Simulation summary

When Rb4ZrTiAs4 in I222 (on the lattice of Rb4ZrTiSb4) is calculated with DFT-HSE06, the θ_D from elastic constants is 120.8 K.
We ran DFT-r2SCAN on Pb₅MgSe₃S₃ in No. 123 and found that its θ_D from elastic constants is 200.9 K.
We ran DFT-HSE06 on NiPtSi₄ in No. 18 and found that its θ_D from elastic constants is 433.7 K.
We ran PET-OMat-S (machine-learned potential) on Fe₅Al₃ in No. 71 and found that its θ_D from elastic constants is 525.8 K.
We ran DFT-PBEsol on Mg₄La₄BiP₃O₂ in No. 38 and found that its θ_D from elastic constants is 362.5 K.
When Mg₂VPN₄ in No. 42 is calculated with MACE-MPA-0 (machine-learned potential), the θ_D from elastic constants is 639.8 K.
When TaMoIrRh in Pmmm is calculated with DFT-PBEsol, the θ_D from elastic constants is 398.4 K.
We ran DFT-r2SCAN on RbGdSeS in No. 10 (fixed CsGdSeS cell) and found that its θ_D from elastic constants is 219.7 K.
When Ga2AlSb2As in C2221 is calculated with PET-MAD-S 1.6 (machine-learned potential), the θ_D from elastic constants is 282.7 K.
We ran DFT-PBEsol on CuAlSe2 in P42/m and found that its θ_D from elastic constants is 140.6 K.
We ran SevenNet-0 (machine-learned potential) on Sn₄GeSi₃ in No. 8 and found that its θ_D from elastic constants is 188.9 K.
When Ca₃Zn₂As₄ in No. 12 is calculated with DFT-r2SCAN, the θ_D from elastic constants is 325.6 K.
When Ti4Si2SnPb in P2/m is calculated with DFT-HSE06, the θ_D from elastic constants is 265.6 K.
When B2Al2P3Sb in Cm is calculated with MACE-MPA-0+D3(BJ) (machine-learned potential), the θ_D from elastic constants is 430.3 K.
We ran DFT-r2SCAN on BaTaP₂ in No. 166 and found that its θ_D from elastic constants is 326.5 K.
When CsIrS₂ in No. 160 is calculated with DFT-HSE06, the θ_D from elastic constants is 285.9 K.